a shorted capacitor of tetragonal (P4mm) KNbO3 (001) between VO2-ended SrVO3(001) electrodes, 17 cation planes thick, ending in KO, cubic perovskite SrVO3 strained to fit the film, abrupt single-domain model by HSE06 band edges on the r2SCAN+rVV10 line-up (remark: this method missed its lab check; sensitive to the k-mesh; sensitive to spin; carriers spilled into the film in r2SCAN+rVV10, so barriers and fields reflect a pinned band edge, not the interface) => electron SBH at the interface on the tail side of the polarization vector 0.28 eV, φBn at the interface where P points from the film into the electrode 0.06 eV, hole barrier Φh at the interface with negative bound polarization charge 2.63 eV, hole Schottky barrier height with polarization pointing toward the interface 2.85 eV
shorted metal-ferroelectric-metal structure of Pca2_1 Hf₀.₅Zr₀.₅O₂(001) with Mo(110) as top and bottom electrodes, 8-cation-plane ordered alloy film, Mo (bcc) strained to match, abrupt contacts, down-polarized single-domain state, P vs. cubic fluorite, top contact with 1/2 added N per terminal cation by RPBE on r2SCAN+rVV10 geometries (remark: the same calculation in HSE06 missed its lab check) => electron SBH at the interface on the tail side of the polarization vector 1.33 eV, φBn at the interface where P points from the film into the electrode 1.34 eV, hole barrier Φh at the interface with negative bound polarization charge 2.83 eV, hole Schottky barrier height with polarization pointing toward the interface 2.82 eV
short-circuited RhAl(001)/wz-Al₀.₆₇Sc₀.₃₃N(0001)/RhAl(001) heterostructure with each electrode terminated by its Rh plane, monodomain layer 8 cation planes thick, lower-fraction cation ordered into zigzag chains, abrupt junctions, RhAl (CsCl prototype) strained to be commensurate with the layer by TASK on r2SCAN+rVV10 geometries (remark: the same calculation in HSE06 missed its lab check; the electrode is strained by up to 5.3%) => electron SBH at the interface on the tail side of the polarization vector 2.31 eV, φBn at the interface where P points from the film into the electrode 1.29 eV, hole barrier Φh at the interface with negative bound polarization charge 1.39 eV, hole Schottky barrier height with polarization pointing toward the interface 2.41 eV
ferroelectric orthorhombic (Pca2_1) HfO₂(001) sandwiched between short-circuited Si-terminated CoSi₂(001) electrodes, film thickness 8 cation planes, fluorite-structured CoSi₂ strained in-plane to match the film, atomically sharp interfaces, single-domain state, P measured from cubic fluorite by PBEsol with a finer k-mesh on r2SCAN+rVV10 geometries (remark: the same calculation in HSE06 missed its lab check; the electrode is strained by up to 5.6%) => electron SBH at the interface on the tail side of the polarization vector 1.59 eV, φBn at the interface where P points from the film into the electrode 1.52 eV, hole barrier Φh at the interface with negative bound polarization charge 2.77 eV, hole Schottky barrier height with polarization pointing toward the interface 2.84 eV
a shorted capacitor of monoclinic (P21/c) ZrO2 (001) between Mo(110) electrodes, 8 cation planes thick, clamped to the polar phase's lattice, twofold axis a along the polar phase's long axis, bcc Mo strained to fit the film, abrupt single-domain model by PBEsol on r2SCAN+rVV10 geometries (remark: the same calculation in HSE06 missed its lab check) => electron barrier height averaged over both interfaces 0.72 eV, (Φp,top + Φp,bottom)/2 2.91 eV
short-circuited TaN(111)/wz-Zn₀.₆₇Mg₀.₃₃O(0001)/TaN(111) heterostructure with each electrode terminated by its N plane, 8 cation layers thick, ordered alloy with minority cations in zigzag chains, rock-salt TaN strained to match the film, abrupt interfaces, single domain by PBEsol with a finer k-mesh on r2SCAN+rVV10 geometries (remark: the same calculation in HSE06 missed its lab check; an electrode reconstructed; sensitive to the k-mesh; carriers spilled into the film in r2SCAN+rVV10, so barriers and fields reflect a pinned band edge, not the interface) => electron SBH at the interface on the tail side of the polarization vector -0.54 eV, φBn at the interface where P points from the film into the electrode -0.10 eV, hole barrier Φh at the interface with negative bound polarization charge 2.16 eV, hole Schottky barrier height with polarization pointing toward the interface 1.73 eV
short-circuited metal-ferroelectric-metal capacitor of P4mm BaTiO₃(001) with RuO₂-terminated SrRuO₃(001) as the metal, 17 cation planes thick, ending in BaO, cubic perovskite SrRuO3 strained to fit the film, abrupt single-domain model, with La in place of all the outermost cations at its top interface, polarized away from the top interface, reached by spontaneous reversal from the opposite polarity by TASK on r2SCAN+rVV10 geometries (remark: the same calculation in HSE06 missed its lab check; sensitive to spin; a band edge is near the Fermi level in r2SCAN+rVV10, so carriers may spill into the film) => electron SBH at the interface on the tail side of the polarization vector 0.51 eV, φBn at the interface where P points from the film into the electrode 0.24 eV, hole barrier Φh at the interface with negative bound polarization charge 2.11 eV, hole Schottky barrier height with polarization pointing toward the interface 2.38 eV
short-circuited RuAl/KNbO₃/RuAl (001) heterostructure with Ru-terminated RuAl and with KNbO₃ in the tetragonal P4mm phase, ferroelectric thickness 17 cation layers, NbO₂ terminal planes, CsCl-structure RuAl contacts strained to match the film, ideally abrupt interfaces, one domain by PBEsol on r2SCAN+rVV10 geometries (remark: the same calculation in HSE06 missed its lab check; the electrode is strained by up to 5.8%; sensitive to the k-mesh; carriers spilled into the film in r2SCAN+rVV10, so barriers and fields reflect a pinned band edge, not the interface) => electron SBH at the interface on the tail side of the polarization vector 0.33 eV, φBn at the interface where P points from the film into the electrode -0.42 eV, hole barrier Φh at the interface with negative bound polarization charge 1.21 eV, hole Schottky barrier height with polarization pointing toward the interface 1.96 eV